Crystal  Space group  Case  Theory  Result
orthorhombic GaLa4N2  Cmcm  -  r²SCAN  quadrupole coupling size (N) 0.171 MHz; highest NQR line (N) 0.161 MHz
monoclinic AuAgO2  C2/m  197Au Mössbauer parameters  r²SCAN+rVV10  quadrupole splitting (Au) -1.02 mm/s; field gradient Vzz (Au) -9.49 ×10²¹ V/m²; field gradient's asymmetry (Au) 0.25
hexagonal W2Se3S  P-6m2  -  HSE06+SOC  undoped Seebeck coefficient (600 K) -148 μV/K; undoped Seebeck coefficient (900 K) -104 μV/K
SrLa2Co  R3m  -  r²SCAN  field gradient Vzz (Sr) 1.04 ×10²¹ V/m²; field gradient's asymmetry (Sr) 0.00; quadrupole coupling size (Sr) 7.70 MHz; highest NQR line (Sr) 1.28 MHz; field gradient Vzz (Co) -0.99 ×10²¹ V/m²; field gradient's asymmetry (Co) 0.00
tetragonal CoFeLaAs2  I-4m2  -  r²SCAN+SOC  orbital moments (spins along c, Fe) 0.064 μB
MnAu2Cl8  C2/c  -  r²SCAN+U+rVV10  field gradient Vzz (Au) -3.54 ×10²¹ V/m²; field gradient's asymmetry (Au) 0.92
monoclinic Np2K3O7  C2  -  r²SCAN  calculated band gap 0.90 eV
MgIr4Zn8  I4/mmm  193Ir Mössbauer spectrum  r²SCAN  quadrupole splitting (Ir) -4.79 mm/s; field gradient Vzz (Ir) -30.8 ×10²¹ V/m²; field gradient's asymmetry (Ir) 0.22
hexagonal KAs4O6N3  P6/mmm  n-type carriers  r²SCAN+SOC  highest power factor over relaxation time (300 K) 4.4 ×10¹⁰ W/(m K² s)
monoclinic GaPtSc2  P2_1/m  -  r²SCAN  field gradient Vzz (Pt) 22.8 ×10²¹ V/m²; field gradient's asymmetry (Pt) 0.63
monoclinic Ca2SiF8  C2/m  at 300 K  r²SCAN  four phonon percent of heat carrying phonons scattering 13
orthorhombic InY3Se  Pnma  -  r²SCAN+rVV10  volume 27.2 Å³ per atom
cubic Ir2TiMg3  Fd-3m  193Ir Mössbauer parameters  r²SCAN  quadrupole splitting (Ir) -1.20 mm/s; field gradient Vzz (Ir) -7.77 ×10²¹ V/m²; field gradient's asymmetry (Ir) 0.00
Sb(0001) on Al2O3(100) (β-gallia structure)  -  -  r²SCAN+rVV10  spacing 3.24 Å
orthorhombic Al3Ir2NiZr2Hf  Amm2  -  r²SCAN  field gradient Vzz (Ir) 43.3 ×10²¹ V/m²; field gradient's asymmetry (Ir) 0.04; quadrupole coupling size (Ir) 855 MHz; highest NQR line (Ir) 428 MHz
monoclinic CoSrN3  C2/m  at 300 K  r²SCAN  lattice thermal conductivity 2.4 W/(m K); isotopically pure lattice thermal conductivity 2.4 W/(m K); lattice thermal conductivity in 100 nm grains 1.9 W/(m K); lattice thermal diffusivity 1.3 mm²/s; heat capacity weighted anharmonic linewidth percent of frequency 3.2